Zn solute in Si2Ti (Cmcm, orthorhombic) (rich limits from the elemental reference phases or the onset of spontaneous vacancy formation, neglecting secondary compound phases) was studied in PBEsol on r2SCAN geometries (remark: not checked against measurements), where its activation energy for interstitial diffusion at equilibrium under Ti-rich conditions, referenced to the most stable site equals 6.00 eV and its activation energy for interstitial diffusion at equilibrium under Si-rich conditions, referenced to the most stable site equals 4.99 eV.
Within r2SCAN+rVV10, the band of the Al-O stretch of OH bonded to Al (2 modes per cell) at the reacting site after the step O-H* + MoO2Cl2 → O-MoO2Cl* + HCl on AlN(10-10) passivated with one OH group on every outermost Al and one H atom on every outermost N (0.9 nm² per periodic cell) (remark: the product may have lower forms) is found to have an intensity-weighted average harmonic wavenumber of 779 cm^-1 and a harmonic wavenumber ν̃ of the deuterated analogue (D instead of H) of 791 cm^-1.
Within harmonic transition-state theory on RPBE//rev-vdW-DF2, the reaction RuCp2* → Ru(Cp)* + (Cp)* on Al-terminated RuAl(100) precovered with 16.1 H per nm² (slab cell with a surface area of 1.61 nm²) (remark: the saddle is mainly another motion than the bond's breaking; may be too fast, as any rise to the separated fragments isn't counted) is found to have a 200 °C forward rate constant, log10(k/s⁻¹) of -3.9, a 300 °C forward rate constant, log10(k/s⁻¹) of -1.1 and a 400 °C forward rate constant, log10(k/s⁻¹) of 0.8.
The point defect Ca_{C} in C (Fd-3m, cubic) (charge q = 0, n_def = 1×10²⁰ cm⁻³) was studied in PBEsol (partly with r2SCAN force constants) + T-matrix and Boltzmann transport (remark: the same calculation in r2SCAN missed its lab check; rough, as its electronic state depends on the k-points; the force constants are rough; sensitive to a small gap between the defect's levels), where its avg. phonon-defect scattering rate (ΔM only, f = 4 THz) equals 0.29 ns⁻¹, its avg. phonon-defect scattering rate (ΔM only, f = 6 THz) equals 1.9 ns⁻¹, its avg. phonon-defect scattering rate (ΔM only, f = 8 THz) equals 9.0 ns⁻¹, its avg. phonon-defect scattering rate (ΔM only, f = 12 THz) equals 170 ns⁻¹, its avg. phonon-defect scattering rate (ΔM only, f = 16 THz) equals 110 ns⁻¹ and its avg. phonon-defect scattering rate (ΔM only, f = 24 THz) equals 71 ns⁻¹.
The band of the bend of CH bonded to two C and Ru (mixed with the C-C stretch of CH bonded to two C and Ru; the 5th highest in wavenumber of 7 such; 2 modes per cell) at the reacting site after the step RuCp2 → Ru(C5H5)* + C5H5* on Ru(0001), with a quarter layer of O in hcp hollows (2×2) (1.0 nm² cell) was studied in rev-vdW-DF2 (remark: not checked against measurements; another conformer than in r2SCAN+rVV10; the product may have lower forms), where its IR intensity per cell with the field normal to the surface equals 0.0 km/mol.
Within RPBE on r2SCAN geometries, an excess V atom in non-crystalline NbN (largest-void insertion with ionic relaxation, mean of the per-site values) (remark: not checked against measurements; a learned potential made the glass; the glass settled further at some sites) is found to have a solution energy relative to bulk V of -0.29 eV.
Within HSE06-D3(BJ) on r2SCAN+rVV10 geometries, a bilayer of MoSSe (Se-Mo-S from the bottom) on MoSSe (S-Mo-Se from the bottom) in AbA BcB stacking (at -2% biaxial strain, sites lettered from the bottom, anions in capitals) (remark: not checked against measurements) is found to have an electrostatic potential step Δφ across the slab (vacuum above minus below) of -28.0 mV.
Within RPBE//r2SCAN+rVV10, a reconstructed, initially clean β-Si3N4(0001) surface with 5.3 adsorbed H atoms per nm² (1.50 nm² slab cell) (remark: a rebuilt layer, which a real surface needn't reach) is found to have a vacuum potential energy step change from the unmodified surface, relative to the deep-slab potential of -0.96 eV.
Within DD-r2SCAN, a nearest-neighbor Si_{Al}–Si_{Al} pair in α-Al2O3 (most stable geometry for each charge state) (remark: not checked against measurements) is found to have a charge-state -2 relaxation volume, Fermi level pinned to the valence band edge of 20.9 Å^3, a trace of the relaxation volume tensor for q = -2, E_F at the CBM of 4.8 Å^3, a formation energy shift per percent of tensile biaxial (001) strain, q = -2, at E_F = E_V of -787 meV/% and a formation energy strain slope, uniaxial tension ∥ [100], q = -2, E_F − E_VBM = 0 of -278 meV/%.
A nearest-neighbor H_{i}–Y_{Zr} pair in zircon-type O4SiZr (charge -1, spin 1/2, about C1 symmetry, nucleus: Zr with 8 O at 2.16 to 2.35 Å and 1 H at 2.55 Å, with the most spin) was studied in r2SCAN on HSE06 geometries (remark: not checked against measurements; this charge is never the stable one), where its ⁹¹Zr quadrupole coupling constant C_Q equals -43.0 MHz.
Within r2SCAN on r2SCAN+rVV10 geometries, an unsupported (-111) nanosheet comprising 6 cationic layers of m-Hf0.5Zr0.5O2 (P21/c) (Hf and Zr in alternate planes, with 2 H2O taken up on each face, doped with 1 La for Hf and 1 interstitial H per 44 Å² cell, dopants in the outermost cation layer at the face with the higher vacuum level before doping) (remark: not checked against measurements) is found to have a dopant solution energy (H2O and hexagonal La2O3 consumed, monoclinic HfO2 formed) of -0.627 eV per La.
An H atom (neighbours Zn at 1.65 Å (which has 3 O), Ga at 1.73 Å (3 O); nearest O at 2.48 and 2.84 Å) at an O vacancy holding one H (charge 0; as H on metal; the missing O was bonded to 2 Ga and 1 Zn; nearest metals Ga at 1.7 Å, Ga at 1.8 Å, Zn at 2.0 Å, Zn at 3.8 Å and In at 3.8 Å) in glassy InGaZnO4 was studied in HSE06 on r2SCAN geometries (remark: a learned potential made the glass; it may ionize in a larger cell; this form is never the stable one in HSE06), where its s-orbital spin population in the atom's PAW sphere equals 0.059 electrons.
Sb on Ge's site in cristobalite-like GeSe2 (I-42d) was studied in DD-RSH-CAM (remark: a charge may not be stable; this method missed its lab check on levels), where its luminescence band width at room temperature for capture of a hole by the defect with charge 0 equals 0.47 eV.
RhF6* on CH3-precovered Rh(111), 6.0 CH3 nm⁻² (slab cell with a surface area of 1.01 nm²) was studied in optB88-vdW//rev-vdW-DF2 (remark: the same calculation in rev-vdW-DF2 missed its lab check on clean surfaces; the search may have missed a lower arrangement of the layer), where its surface binding energy of the adsorbate, E_b (negative if bound) equals -5.18 eV and its ΔE_ads relative to the clean surface (positive = weaker adsorption) equals -0.87 eV.
Within r2SCAN+rVV10, the band of the O-H stretch of OH bonded to In (one mode per cell) at the reacting site after the step In-O-H* + HfCl4 → In-O-HfCl3* + HCl (earlier: InMe3 binds at O-H and loses Me as CH4, then H2O replaces the grafted group's Me with OH, releasing CH4 (twice)) on α-cristobalite SiO2(101) with 4.9 single silanols per nm² (1.6 nm² cell) (remark: the product may have lower forms) is found to have a mean bond length ⟨r⟩ of the stretching bonds of 0.961 Å and a bond-parallel Cartesian force constant k_∥ between the two bonded atoms of 50.4 eV/Å².
Within r2SCAN+rVV10, an adsorbed rhodium cluster of 3 atoms on clean monoclinic ZrO2(-111) (most stable cluster geometry obtained, surface reaction not included) (remark: this method missed its lab check; rests on an intact structure that is metastable against reacting with the surface) is found to have an energy gain per atom on clustering of isolated adatoms (positive if clustering is favorable) of 0.79 eV and a dissociation energy for loss of one atom as an isolated adatom of 1.05 eV.
Within HSE06 on r2SCAN geometries, an O atom (bonded to 2 In and 2 Zn at 2.02 to 2.31 Å) in amorphous oxide of In and Zn in the atomic ratio 1:3 (defect-free, melt-quenched sample 6) (remark: such values missed their lab check; a learned potential made the glass) is found to have a C_Q(¹⁷O) of 3.96 MHz.
Within r2SCAN+rVV10, the band of the antisymmetric Hf-O stretch of O bonded to three Hf and Ru (one mode per cell) at the reacting site after the step O-H* + Ru(EtCp)(dmpd) → O-Ru(EtCp)* + Hdmpd (dmpd = 2,4-dimethylpentadienyl) on (-111) facet of monoclinic HfO2 hydroxylated to 2.3 terminal and 2.3 bridging OH sites per nm² (1.3 nm² per periodic cell) (remark: such values missed their lab check in r2SCAN+rVV10; the product may have lower forms; less sure, as it couples to atoms that were held) is found to have a harmonic normal-mode frequency of 620 cm^-1 and a harmonic wavenumber ν̃ of the deuterated analogue (D instead of H) of 612 cm^-1.
Within PBEsol ΔSCF on HSE06 geometries, an O atom (bonded to 2 Zn at 2.06 to 2.20 Å, 1 In at 2.14 Å and 1 Hf at 2.16 Å; 3.1 Å from the defect's centre; 1.0 Å into the amorphous InGaZn4O7 from the interface) at an O vacancy (charge +2; 0.6 Å into the amorphous InGaZn4O7 from the interface) in a stack of amorphous InGaZn4O7 capped with amorphous HfO2 (remark: atoms' shifts narrowly missed their lab check; one small model of the interface; includes a wider rearrangement of the stack) is found to have an O 1s binding energy shift with respect to the same atom without the defect of 0.52 eV, a ΔE_B^initial(O 1s) vs. the same atom without the defect of 0.53 eV and a final-state contribution to the O 1s core-level shift relative to the same atom without the defect of -0.01 eV.
Within optB88-vdW//rev-vdW-DF2, ZrHBr3* → ZrBr3* + H* on the Al-terminated D0₂₃ ZrAl3(110) surface (remark: this method puts whole depositions too far uphill) is found to have a reaction energy at infinite separation of the adsorbed species of 0.54 eV.
A nearest-neighbor Ga_{Ge}–Ga_{Ge} pair in rutile GeO2 (P42/mnm, tetragonal) (charge 0, spin 1, about Cs symmetry, nucleus: O with 1 Ge at 1.93 Å and 2 Ga at 2.04 to 2.06 Å, with the most spin) was studied in HSE, where its ¹⁷O Fermi contact term equals -26.8 MHz, its ¹⁷O anisotropic hfi parameter (A∥ − a)/2 equals -64.9 MHz, its nuclear quadrupole coupling constant of ¹⁷O equals -12.6 MHz, its asymmetry parameter η equals 0.27, its spin-up minus spin-down electron count in the atom's Voronoi cell equals 0.858 electrons and its s-orbital spin population in the atom's PAW sphere equals 0.013 electrons.
Within HSE06 on r2SCAN geometries, a Ga atom (bonded to 4 O; 3.02 Å from the defect) at interstitial H (charge -1; as H on metal; nearest metals In at 1.8 Å, In at 2.2 Å, Ga at 3.0 Å, Zn at 3.6 Å and In at 3.7 Å) in amorphous In-Ga-Zn-O (In:Ga:Zn = 3:2:1) (remark: such values missed their lab check; a learned potential made the glass; usually not the lowest form at this charge; includes a lasting rearrangement of the glass) is found to have a ⁷¹Ga QCC (C_Q) of -23.5 MHz.
the reaction MoF6* → MoF5* + F* on Si-terminated tetragonal MoSi2(112) precovered with 14.5 F per nm² (1.24 nm² cell) was studied in optB88-vdW//rev-vdW-DF2 (remark: the same calculation in rev-vdW-DF2 missed its lab check on clean surfaces' barriers; the layer has a lower arrangement that the search missed; the surface itself rearranges; counts from the reactant's rearranged layer; the top may be too high, as its layer is in a higher form than the reactant's; may include a further rebuilding of the surface; no saddle was found on the path; it binds differently on the clean surface; the clean surface's value is doubtful), where its E_max(covered) − E_max(clean) along the proposed path, each referenced to the gas equals 1.63 eV.
An O atom (bonded to 1 In and 3 Zn; 3.71 Å from the defect) at interstitial H (charge -1; as H on metal; nearest metals Zn at 1.6 Å, Zn at 1.7 Å, Zn at 2.9 Å, Zn at 3.2 Å and Zn at 3.2 Å) in amorphous oxide of In and Zn in the atomic ratio 1:5 was studied in LAK on r2SCAN geometries (remark: such values missed their lab check; a learned potential made the glass; usually not the lowest form at this charge; includes a lasting rearrangement of the glass), where its C_Q(¹⁷O) equals 2.18 MHz.